monoclinic (P21/c) HfO2 with V on 12.5% of the cation sites and N on 6.25% of the anion sites, stress-free, one quasi-random Hf28V4O60N4 cell by r²SCAN+rVV10 -> crystal density 9.512 g cm⁻³, effective polar phonon frequency 322 1/cm